Computed values

Task: estimate the PET-OMat-S (machine-learned potential) result for Zn2InGaO5 (P63/mmc) (-1.5% biaxial strain in the (0001) plane).
Answer: atomic volume 12.1 A^3/atom

Task: estimate the PBE result for MnFePtNi (Pmmm) ((010) plane strained biaxially by +0.8%).
Answer: atomic volume 13.2 A^3/atom

Task: estimate the Tersoff (force field) result for wurtzite SiGe (P63mc) (+2.4% uniaxial strain along [11-20]).
Answer: atomic volume 21.6 A^3/atom

Task: estimate the r2SCAN result for Cs2TaNbO6 (Fm-3m).
Answer: atomic volume 14.0 A^3/atom